{"formula": "Ag1 Bi2 Cu3 O6", "sg": "P21/c", "xc": "DFT (r2SCAN)", "density of states within about 0.4 eV of the Fermi level [states/eV per atom]": 0.380, "shear modulus (Hill average) [GPa]": 20.12, "Young's modulus (Hill average) [GPa]": 56.70, "highest zone-centre vibration of the computed cell [cm⁻¹]": 567.2, "Poisson's ratio (Hill average)": 0.409, "longitudinal speed of sound in a polycrystal [km/s]": 4.004}
{"formula": "La1 O6 Sr1 Ti2", "sg": "Pmn21", "case": "N_O (site 3 of 4), substituted fraction x = 1/24", "xc": "DFT (r2SCAN)", "density of states within about 0.4 eV of the Fermi level [states/eV per atom]": 0.255}
{"formula": "Nb1 S6 Se4 Sn4", "sg": "P3m1", "case": "Cl_S (site 2 of 6), substituted fraction x = 1/24", "xc": "HSE06+D3(BJ)", "density of states within about 0.4 eV of the Fermi level [states/eV per atom]": 0.188}
{"formula": "Re3 Ti5", "sg": "Pmm2", "xc": "SG4", "density of states within about 0.4 eV of the Fermi level [states/eV per atom]": 1.189}
{"formula": "Mo1 Nb4 Ni1", "sg": "P4/mmm", "xc": "hybrid DFT (HSE06)", "density of states within about 0.4 eV of the Fermi level [states/eV per atom]": 0.762}
{"formula": "AlB2-type TiB2", "case": "In_Ti, substituted fraction x = 1/8", "xc": "DFT-PBEsol", "density of states within about 0.4 eV of the Fermi level [states/eV per atom]": 0.160}
{"formula": "TaPd", "sg": "P4/nmm", "case": "Lu substituting for Pd, 1 in 16", "xc": "DFT-PBEsol", "density of states within about 0.4 eV of the Fermi level [states/eV per atom]": 0.712}
{"formula": "Al2 Y1 Zn2", "sg": "I4/mmm", "case": "In_Al, substituted fraction x = 1/10", "xc": "hybrid DFT (HSE06)", "density of states within about 0.4 eV of the Fermi level [states/eV per atom]": 0.222}
{"formula": "Ti4AgCu3Al4", "sg": "Amm2", "xc": "vdW-DF", "density of states within about 0.4 eV of the Fermi level [states/eV per atom]": 0.791, "spin polarisation near the Fermi level [%]": -6.34, "largest spin moment on one atom [μB]": 1.030}
{"formula": "Sn1 Te8 Zr3", "sg": "P63mc", "case": "Sn_i×, simulation box of 24 atoms", "xc": "hybrid DFT (HSE06)", "density of states within about 0.4 eV of the Fermi level [states/eV per atom]": 0.212}
{"formula": "A15 W3Si", "case": "H_i×, simulation box of 32 atoms", "xc": "DFT-PBEsol", "density of states within about 0.4 eV of the Fermi level [states/eV per atom]": 0.427}
{"formula": "Ba3 Fe2 Nb1 O9", "sg": "P-3m1", "case": "V_Fe×, simulation box of 30 atoms", "xc": "DFT-PBEsol", "remark": "doubtful: the average over energy may be far from the value at the Fermi level itself, and can even change the other way", "density of states within about 0.4 eV of the Fermi level [states/eV per atom]": 0.182, "spin polarisation near the Fermi level [%]": 5.93}
{"formula": "As4 Ca2 Pd3 Sc1", "sg": "P-4m2", "case": "Zr_Sc, substituted fraction x = 1/4", "xc": "DFT (r2SCAN)", "density of states within about 0.4 eV of the Fermi level [states/eV per atom]": 0.345}
{"formula": "Pd2 Y3", "sg": "R-3", "case": "H_i×, simulation box of 30 atoms", "xc": "DFT-PBEsol", "density of states within about 0.4 eV of the Fermi level [states/eV per atom]": 0.948}
{"formula": "Ag9 Cu3 Sn4", "sg": "Pm", "xc": "SCAN+rVV10", "remark": "doubtful", "density of states within about 0.4 eV of the Fermi level [states/eV per atom]": 0.279}
{"formula": "Cu1 In2 Ni2", "sg": "P-3m1", "case": "Co_Cu, substituted fraction x = 1/6", "xc": "DFT (r2SCAN)", "density of states within about 0.4 eV of the Fermi level [states/eV per atom]": 0.562, "spin polarisation near the Fermi level [%]": -8.07, "largest spin moment on one atom [μB]": 2.076}